Simulation summary

c-boron nitride, substitutional Ir on the B site ($\mathrm{Ir_{B}}$) | DD-RSH-CAM | distance between Ir and its nearest neighbor N in the -1 charge state 1.91 Å | distance of the Ir atom from the lattice site, charge -1 0.00 Å | distance between Ir and its nearest neighbor N in the -2 charge state 1.91 Å | distance of the Ir atom from the lattice site, charge -2 0.10 Å
polar orthorhombic (Pca21) ZrO2 with Y on 3.12% of the cation sites, Gd on 3.12% of the cation sites and compensating vacancies on 1.56% of the O sites, stress-free, one quasi-random Zr30YGdO63 cell, uniform polarization reversal through the tetragonal structure | LDA (remark: not checked against measurements) | ferroelectric switching energy barrier 27.8 meV per formula unit | ΔE(reversed − initial), same dopant site occupancy 15.4 meV per formula unit | P$_{s}$ = ΔP/2 along the c axis 50.0 μC/cm2
interstitial Sn in amorphous ZrO$_{2}$, net charge +2, Fermi energy at midgap, cell average over ground-state sites | DD-PBE0 on r²SCAN geometries (remark: not checked against measurements; a learned potential made the glass) | formation energy with μ_Sn set to the energy of an isolated Sn atom -3.16 eV
H–Ge(100)(2×1) with one Ge–H bond per dimer atom, C atom (in CH3; bonded to 3 H, and to Ge of the surface) of reacted InMe3 (split into C2H6In (on Ge) and CH3 (on Ge)), coverage = 0.78/nm2 | r²SCAN ΔSCF on r²SCAN+rVV10 geometries (remark: its lab check passed, but had no case like this; other products may be lower) | BE(C 1s) relative to E$_{vac}$ of the surface prior to adsorption (single-line experimental calibration) 289.09 eV